TiI4 on Al-terminated Al3Ti(110) by RPBE//rev-vdW-DF2 (remark: the same calculation in rev-vdW-DF2 missed its lab check on binding energies) => harmonic free energy of adsorption at 10 Pa (200 °C) 0.34 eV, harmonic free energy of adsorption at 10 Pa (300 °C) 0.61 eV, harmonic free energy of adsorption at 10 Pa (400 °C) 0.89 eV
CH$_2$CH$_2$CH$_2$CH$_2$CHCH ring adsorbed on Mo(110) by rev-vdW-DF2 (remark: this method missed its lab check on binding energies) => harmonic free energy of adsorption at 10 Pa (200 °C) -0.49 eV, harmonic free energy of adsorption at 10 Pa (300 °C) -0.21 eV, harmonic free energy of adsorption at 10 Pa (400 °C) 0.06 eV
MoBr$_3$ adspecies on the Si termination of tetragonal MoSi$_2$(112) by optB88-vdW//rev-vdW-DF2 (remark: the same calculation in rev-vdW-DF2 missed its lab check on binding energies) => harmonic free energy of adsorption at 10 Pa (200 °C) -3.50 eV, harmonic free energy of adsorption at 10 Pa (300 °C) -3.20 eV, harmonic free energy of adsorption at 10 Pa (400 °C) -2.91 eV
CH$_3$(ads) on Ru(10-15) by RPBE//rev-vdW-DF2 (remark: the same calculation in rev-vdW-DF2 missed its lab check on binding energies) => harmonic free energy of adsorption at 10 Pa (200 °C) -0.92 eV, harmonic free energy of adsorption at 10 Pa (300 °C) -0.68 eV, harmonic free energy of adsorption at 10 Pa (400 °C) -0.45 eV
Ni(tmeda)Cl2 adsorbed on Ni/Si-terminated NiSi(111), tmeda: tetramethylethylenediamine by optB88-vdW//rev-vdW-DF2 (remark: the same calculation in rev-vdW-DF2 missed its lab check on binding energies) => harmonic free energy of adsorption at 10 Pa (200 °C) -1.04 eV, harmonic free energy of adsorption at 10 Pa (300 °C) -0.78 eV, harmonic free energy of adsorption at 10 Pa (400 °C) -0.52 eV
cyclo[CH(SiCl3)CHCHCHCH] adsorbed on Si-terminated IrSi(011) (axes b < a < c) by optB88-vdW//rev-vdW-DF2 (remark: the same calculation in rev-vdW-DF2 missed its lab check on binding energies) => harmonic free energy of adsorption at 10 Pa (200 °C) -0.19 eV, harmonic free energy of adsorption at 10 Pa (300 °C) 0.12 eV, harmonic free energy of adsorption at 10 Pa (400 °C) 0.43 eV
fluorine adatom on the (211) surface of iridium by RPBE//rev-vdW-DF2 (remark: the same calculation in rev-vdW-DF2 missed its lab check on binding energies) => harmonic free energy of adsorption at 10 Pa (200 °C) -2.78 eV, harmonic free energy of adsorption at 10 Pa (300 °C) -2.58 eV, harmonic free energy of adsorption at 10 Pa (400 °C) -2.37 eV
AlI3 adsorbed on Al-terminated Al3Ta(110) by r2SCAN+rVV10//rev-vdW-DF2 (remark: the same calculation in rev-vdW-DF2 missed its lab check on binding energies) => harmonic free energy of adsorption at 10 Pa (200 °C) -1.40 eV, harmonic free energy of adsorption at 10 Pa (300 °C) -1.13 eV, harmonic free energy of adsorption at 10 Pa (400 °C) -0.87 eV
CH$_3$CHO* on Al-terminated RuAl(100) by r2SCAN+rVV10//rev-vdW-DF2 (remark: the same calculation in rev-vdW-DF2 missed its lab check on binding energies) => harmonic free energy of adsorption at 10 Pa (200 °C) -0.27 eV, harmonic free energy of adsorption at 10 Pa (300 °C) 0.00 eV, harmonic free energy of adsorption at 10 Pa (400 °C) 0.26 eV
WOF$_2$ adspecies on the Si termination of tetragonal WSi$_2$(112) by RPBE//rev-vdW-DF2 (remark: the same calculation in rev-vdW-DF2 missed its lab check on binding energies; some starts fell apart, so it may be short-lived) => harmonic free energy of adsorption at 10 Pa (200 °C) -0.96 eV, harmonic free energy of adsorption at 10 Pa (300 °C) -0.67 eV, harmonic free energy of adsorption at 10 Pa (400 °C) -0.39 eV
CH$_3$C(CH$_2$)NH$_2$(ads) on Co(0001) by r2SCAN+rVV10//rev-vdW-DF2 (remark: the same calculation in rev-vdW-DF2 missed its lab check on binding energies) => harmonic free energy of adsorption at 10 Pa (200 °C) -0.24 eV, harmonic free energy of adsorption at 10 Pa (300 °C) 0.05 eV, harmonic free energy of adsorption at 10 Pa (400 °C) 0.34 eV
MoOCl* on Si-terminated Mo$_3$Si(110) by rev-vdW-DF2 (remark: this method missed its lab check on binding energies) => harmonic free energy of adsorption at 10 Pa (200 °C) -3.76 eV, harmonic free energy of adsorption at 10 Pa (300 °C) -3.47 eV, harmonic free energy of adsorption at 10 Pa (400 °C) -3.18 eV
NiI$_2$* on Al/Ni-terminated NiAl(110) by r2SCAN+rVV10//rev-vdW-DF2 (remark: the same calculation in rev-vdW-DF2 missed its lab check on binding energies) => harmonic free energy of adsorption at 10 Pa (200 °C) -2.04 eV, harmonic free energy of adsorption at 10 Pa (300 °C) -1.77 eV, harmonic free energy of adsorption at 10 Pa (400 °C) -1.49 eV
CH3C(CH3)NH adsorbed on W(110) by rev-vdW-DF2 (remark: this method missed its lab check on binding energies) => harmonic free energy of adsorption at 10 Pa (200 °C) -0.90 eV, harmonic free energy of adsorption at 10 Pa (300 °C) -0.61 eV, harmonic free energy of adsorption at 10 Pa (400 °C) -0.32 eV
CH3CH(CH3)CH3 adsorbed on Al/Sc-terminated Al3Sc(111) by rev-vdW-DF2 (remark: this method missed its lab check on binding energies) => harmonic free energy of adsorption at 10 Pa (200 °C) 0.66 eV, harmonic free energy of adsorption at 10 Pa (300 °C) 0.87 eV, harmonic free energy of adsorption at 10 Pa (400 °C) 1.09 eV
SiCl$_3$OCH(CH$_2$N(CH$_3$)$_2$)(CH$_3$) adsorbed on Si-terminated NiSi$_2$(111) by rev-vdW-DF2 (remark: this method missed its lab check on binding energies) => harmonic free energy of adsorption at 10 Pa (200 °C) 0.37 eV, harmonic free energy of adsorption at 10 Pa (300 °C) 0.67 eV, harmonic free energy of adsorption at 10 Pa (400 °C) 0.96 eV